DFT results

When GaAl5P3As3 (space group P3m1) is calculated with DFT (PBEsol), the volume per atom is 21.6 Å3/atom.

When Co2P (space group Fm-3m) is calculated with DFT (PBE), the c44 is 90.79 GPa, the Poisson's ratio νH in the Hill approximation is 0.283, the longitudinal sound velocity vl (polycrystalline) is 7.174 km s⁻¹, the polycrystalline transverse sound velocity is 3.944 km s⁻¹ and the θD^el is 581.4 K.

We ran DFT (PBEsol) on CaMg2PBi (space group P3m1) (biaxially strained by +3.6% in the (11-20) plane) and found that its strain along the (11-20) plane normal is -2.377 %.

We ran DFT (PBEsol) on TaNbSe5 (space group P1) and found that its volume per atom is 26.0 Å3/atom.